First-principles data

La2Ni3PtSi3Ge in No. 115 was studied in r2SCAN+rVV10, where its average DOS within approximately ±0.4 eV of the Fermi level equals 0.543 states/eV per atom and its enthalpy of mixing ΔH_mix from the P-4m2 end members La2Ni3PtGe4 and La2Ni3PtSi4 equals 2.650 meV/atom.
Within HSEsol, the (0 1 0) face of Y3Sc2InN6 in No. 65 (film thickness 14.2 Å) is found to have an electron affinity χ of 2.68 eV.
A neutral Au vacancy in SrLaAuSTe2 in Cmcm (36-atom cell) was studied in HSE06 hybrid DFT, where its calculated width of the largest electronic gap close to E_F equals 1.418 eV and its calculated gap between the highest occupied and lowest unoccupied levels equals 0.000 eV.
The Ag(Pd) defect in SrPd3CuB in No. 191 (1 of 18 replaced) was studied in r2SCAN meta-GGA, where its ΔE_sub equals 1.28 eV.
Within DFT-LDA, the (110) surface of Y4ZnAl3 in P4/mmm (7.5 Å film) (remark: doubtful) is found to have an average DOS within approximately ±0.2 eV of the Fermi level of 1.037 states/eV per atom.
Within HSE06 hybrid DFT, Fe2CoPtNi8 in No. 10 is found to have an average DOS within approximately ±0.4 eV of the Fermi level of 0.328 states/eV per atom, a spin polarization near the Fermi level of -40.96 % and a highest spin magnetic moment among all atomic sites of 3.394 Bohr magnetons.
Within r2SCAN-L, the Si(Bi) defect (site 1 of 3) in Bi3InSe6 in No. 8 (1 of 9 replaced) (remark: doubtful: it includes the strain energy of another functional's geometry) is found to have a ΔE_sub of 0.95 eV.
Li4Ba2SrCaBi4 in No. 12 was studied in LC-ωPBE, where its calculated band gap equals 4.65 eV.
The (10-10) face of ZrCoC in No. 189 (film thickness 5.1 Å) was studied in r2SCAN+rVV10 (remark: doubtful), where its spin polarization near the Fermi level equals -38.27 %.
Within HSE06 hybrid DFT, Au substituting for Rh (site 1 of 3) in Sr2Rh4AgSb3 in P-4m2 (1 in 16) is found to have an average DOS within approximately ±0.4 eV of the Fermi level of 0.530 states/eV per atom.
Within GGA-PBEsol, the (1 1 0) face of Ti3NSe in No. 63 (film thickness 9.2 Å) is found to have an average DOS within approximately ±0.2 eV of the Fermi level of 0.640 states/eV per atom.
The (1 0 0) face of Ni4Au2Sn7 in No. 12 (film thickness 13.2 Å) was studied in r2SCAN+rVV10, where its surface energy per unit area equals 1.13 J/m^2.